First-principles data

Compound & System & Theory & Remark & Result \\
\hline
m-ZrO$_{2}$(010) with TiN(001) top and bottom electrodes and 5.5 additional O atoms per nm² & Mg on Zr's site (3.2 Å into the monoclinic ZrO2(010) from the electrode's outer plane; nearest its centre are Mg at 0.0 Å, O at 2.0 Å and O at 2.0 Å) in a stack & PBEsol on r2SCAN geometries & atoms' shifts narrowly missed their lab check; one small model of the interface; includes a wider rearrangement of the stack & initial-state Zr 3d binding-energy shift caused by the defect (one atom 3.2 Å from the defect's centre) -0.17 eV; initial-state Ti 2p binding-energy shift caused by the defect (one atom 3.2 Å from the defect's centre) -0.03 eV; initial-state Zr 3d binding-energy shift caused by the defect (one atom 3.3 Å from the defect's centre) -0.19 eV; initial-state Zr 3d binding-energy shift caused by the defect (one atom 3.4 Å from the defect's centre) -0.06 eV; initial-state Ti 2p binding-energy shift caused by the defect (one atom 3.4 Å from the defect's centre) -0.12 eV; initial-state O 1s binding-energy shift caused by the defect (one atom 3.5 Å from the defect's centre) -0.08 eV \\
o-Hf$_{0.5}$Zr$_{0.5}$O$_{2}$(100) on a-SiO$_{2}$ & O vacancy (charge -2; 4.5 Å into the orthorhombic Hf0.5Zr0.5O2 from the interface; nearest its centre are Zr at 1.8 Å, Zr at 2.0 Å and Hf at 2.1 Å) in a stack & PBEsol on HSE06 geometries & atoms' shifts narrowly missed their lab check; one small model of the interface; the alloy is an ordered stand-in & initial-state Zr 3d binding-energy shift caused by the defect (one atom 1.8 Å from the defect's centre) -0.52 eV; initial-state Zr 3d binding-energy shift caused by the defect (one atom 2.0 Å from the defect's centre) -1.08 eV; initial-state Hf 4f binding-energy shift caused by the defect (one atom 2.1 Å from the defect's centre) -0.29 eV; initial-state O 1s binding-energy shift caused by the defect (one atom 2.5 Å from the defect's centre) -0.08 eV; initial-state O 1s binding-energy shift caused by the defect (one atom 2.7 Å from the defect's centre, the lower in value of 2 sorts there) -0.12 eV; initial-state O 1s binding-energy shift caused by the defect (one atom 2.7 Å from the defect's centre, the higher in value of 2 sorts there) 0.20 eV \\
ZrO$_{2}$ on Al$_{2}$O$_{3}$ (both amorphous) & interstitial H (charge +1; 2.4 Å into the amorphous ZrO2 from the interface; nearest its centre are H at 0.0 Å, O at 1.0 Å and O at 1.7 Å) in a stack & PBEsol on HSE06 geometries & atoms' shifts narrowly missed their lab check; one small model of the interface & initial-state Zr 3d binding-energy shift caused by the defect (one atom 2.7 Å from the defect's centre) 0.22 eV; initial-state Zr 3d binding-energy shift caused by the defect (mean over 2 atoms 2.8 Å from the defect's centre) 0.15 eV; initial-state O 1s binding-energy shift caused by the defect (one atom 3.1 Å from the defect's centre) 0.21 eV; initial-state O 1s binding-energy shift caused by the defect (mean over 2 atoms 3.3 Å from the defect's centre, the lower in value of 2 sorts there) 0.27 eV; initial-state O 1s binding-energy shift caused by the defect (one atom 3.3 Å from the defect's centre, the higher in value of 2 sorts there) 0.32 eV; initial-state O 1s binding-energy shift caused by the defect (mean over 2 atoms 3.4 Å from the defect's centre) 0.12 eV \\